First-principles data

- orthorhombic Rb3TaTe2Po2 (No. 42): MVS mean electron effective mass 0.96 electron masses